When Mg2CdP2 (P3m1) is calculated with r²SCAN, the hole mass (harmonic mean over directions) is 0.335 m_e. We ran DFT-LDA on MgIn2GeN4 (Pm) and found that its hole mass (harmonic mean over directions) is 0.244 m_e. When ScSeF (Cmcm) is calculated with MS0, the hole mass (harmonic mean over directions) is 0.527 m_e. We ran MS-B86bl on LuInV2O8 (I-4m2) and found that its hole mass (harmonic mean over directions) is 5.131 m_e. We ran r2SCAN+D3(BJ) on Sr4O2I3Br (Cm) (remark: doubtful) and found that its hole mass (harmonic mean over directions) is 1.226 m_e. When Mg4ZnS4Te (I-4) is calculated with OFR2 (remark: doubtful), the hole mass (harmonic mean over directions) is 0.744 m_e. We ran DFT-LDA on SiGe3S6Se2 (P1) and found that its hole mass (harmonic mean over directions) is 1.664 m_e. We ran mBJ on RbCu3Se2 (P-3m1) and found that its hole mass (harmonic mean over directions) is 0.774 m_e. When Cs3Rb3Au2Br4 (C2/m) is calculated with MS2, the hole mass (harmonic mean over directions) is 1.802 m_e. We ran GGA-PBEsol on TiSiC2 (P63mc) and found that its hole mass (harmonic mean over directions) is 0.739 m_e, its shear modulus (Hill average) is 76.24 GPa, its Young's modulus (Hill average) is 201.3 GPa, its elastic constant C11 is 342.8 GPa and its elastic constant C12 is 124.2 GPa. When AgAlSiTe4 (I-4) is calculated with GGA-PBEsol, the hole mass (harmonic mean over directions) is 0.247 m_e, the shear modulus (Hill average) is 19.24 GPa, the Young's modulus (Hill average) is 48.53 GPa, the elastic constant C11 is 49.39 GPa and the elastic constant C12 is 23.37 GPa. When MgBe3H4F4 (C2) is calculated with GGA-PBEsol (remark: doubtful), the hole mass (harmonic mean over directions) is 3.743 m_e. We ran GGA-PBEsol on K2Ca2I5Br (P1) (remark: doubtful) and found that its hole mass (harmonic mean over directions) is 1.377 m_e. When KLi2SbSe2S2 (Fmm2) is calculated with r2SCAN+D3(BJ), the hole mass (harmonic mean over directions) is 1.346 m_e, the highest zone-centre vibration of the computed cell is 381.7 cm⁻¹ and the energy of mixing from KLi2SbSe4 and KLi2SbS4 in the I-42m structure is 5.270 meV/atom. We ran GGA-PBEsol on Sr2Ca2P2S (I4/mmm) and found that its hole mass (harmonic mean over directions) is 0.508 m_e, its elastic constant C11 is 116.3 GPa, its elastic constant C12 is 4.18 GPa, its elastic constant C13 is 14.97 GPa and its elastic constant C33 is 114.9 GPa. When ZnTl2Cl2 (I4/mmm) is calculated with mBJ (remark: doubtful), the hole mass (harmonic mean over directions) is 1.051 m_e.